First-principles data

Q: What does PBEsol on HSE06 geometries give for a lithium–strontium defect pair (Li_i–Sr_Hf) in monoclinic hafnium dioxide (P21/c) (charge 0, spin 1/2, about C1 symmetry, nucleus: Li with 4 O at 1.83 to 2.01 Å and 3 Hf at 2.57 to 2.76 Å, part of the defect, 2.79 Å from the atom with the most spin) (remark: this charge is never the stable one)?
A: The a_iso(⁷Li) is -1.52 MHz, the axial component b of the ⁷Li hyperfine tensor (A∥ = A_iso + 2b) is 1.49 MHz, the C_Q(⁷Li) is -0.25 MHz and the atomic spin population (Voronoi partitioning) is -0.003 electrons.

Q: What does HSE06 give for a vacancy–lithium defect pair (V_O–Li_Zn) in zincite (zinc(II) oxide) (charge 0, spin 1/2, about Cs symmetry, nucleus: Li with 3 O at 1.88 Å, part of the defect, 3.56 Å from the atom with the most spin) (remark: this charge is never the stable one)?
A: The a_iso(⁷Li) is 1.76 MHz, the axial component b of the ⁷Li hyperfine tensor (A∥ = A_iso + 2b) is 1.01 MHz, the C_Q(⁷Li) is -0.41 MHz, the EFG asymmetry parameter η is 0.11, the atomic spin population (Voronoi partitioning) is 0.050 electrons and the N_p↑ − N_p↓ in the atom's PAW sphere is 0.001 electrons.

Q: What does HSE06 give for a substitutional lithium atom in carbon (Fd-3m) (charge 0, spin 3/2, about C3v symmetry, nucleus: Li with 4 C at 1.74 to 1.78 Å, part of the defect, 1.74 Å from the atom with the most spin)?
A: The a_iso(⁷Li) is -4.74 MHz, the axial component b of the ⁷Li hyperfine tensor (A∥ = A_iso + 2b) is 0.63 MHz, the C_Q(⁷Li) is 0.00 MHz, the atomic spin population (Voronoi partitioning) is 0.316 electrons, the integrated s spin density inside the atomic PAW sphere is 0.001 electrons and the N_p↑ − N_p↓ in the atom's PAW sphere is 0.100 electrons.

Task: estimate the DD-PBE0 on HSE06 geometries result for Li on Al's site next to a vacancy of N in wurtzite AlN (P63mc) (charge -2, spin 1/2, about Cs symmetry, nucleus: Li with 3 N at 1.98 to 2.02 Å, part of the defect, 3.14 Å from the atom with the most spin).
Answer: a_iso(⁷Li) -0.89 MHz, axial component b of the ⁷Li hyperfine tensor (A∥ = A_iso + 2b) 0.63 MHz, C_Q(⁷Li) -0.26 MHz and atomic spin population (Voronoi partitioning) 0.019 electrons